Computed values

compound, case, theory, maximum harmonic frequency ω_max [cm^-1]
[SiO(H2SiO4)(OH)2]2- in aqueous media, "tetrahedral, singlet, ligand bound by 1 O, protonated at O ×2; ligand, in any protonation state: silicate", B3LYP-D4/C-PCM with no outer waters, 3822
[WO2(C6H5O3)(OH)(H2O)] dissolved in water, "distorted octahedral, singlet, ligand bound by 1 carbonyl O and 1 phenolic O; ligand, in any protonation state: maltolate", B3LYP-D4/C-PCM with no outer waters, 3822
aqueous [In(S2O3)(H2O)5]⁺, "octahedral, singlet, ligand bound by 1 S; ligand, in any protonation state: thiosulfate", B3LYP-D4/C-PCM with no outer waters, 3795
aqueous-phase [Mn(OH)(H2O)5]+, "oct., spin mult. 6", B3LYP-D4/C-PCM with no outer waters, 3835
aqueous [Cu(H3SiO4)2(H2O)4], "octahedral, doublet, ligand bound by 2 O, protonated at O ×6; ligand, in any protonation state: silicate", B3LYP-D4/C-PCM with no outer waters, 3846
[AgCl(H2O)2] dissolved in water, "distorted T-shaped, singlet", B3LYP-D4/C-PCM with no outer waters, 3844
[Fe(C2H3N3)(OH)(H2O)4]²⁺ in aqueous solution, "octahedral, sextet, ligand bound by 1 ring N, protonated at ring N; ligand, in any protonation state: 1,2,3-triazole", B3LYP-D4/C-PCM with no outer waters, 3811
[VO(O2)(OH)(H2O)3] dissolved in water, "distorted pentagonal bipyramidal, singlet, ligand bound by 2 O; ligand, in any protonation state: peroxide", B3LYP-D4/C-PCM with no outer waters, 3847